{"compound": "SiF2N(CH3)2* decomposition to SiFN(CH3)2* + F* on the Si termination of C49-TiSi2(021) in the a < c < b cell setting", "method": "rev-vdW-DF2", "Si-F distance in the transition state (breaking bond) [Å]": 2.20, "magnitude of the transition state's imaginary frequency (rigid slab) [cm-1]": 184, "net Bader charge on the adsorbate in the transition state [e]": -0.99, "zero-point correction to the forward barrier [eV]": -0.04}